Task: estimate the HSE06 on r²SCAN geometries result for an In atom (bonded to 6 O at 2.09 to 2.51 Å) in amorphous InGaZnO4 (a-InGaZnO4) (pristine, quenched model 8) (remark: such values missed their lab check, which had only other elements; a learned potential made the glass).
Answer: C_Q(¹¹⁵In) -284 MHz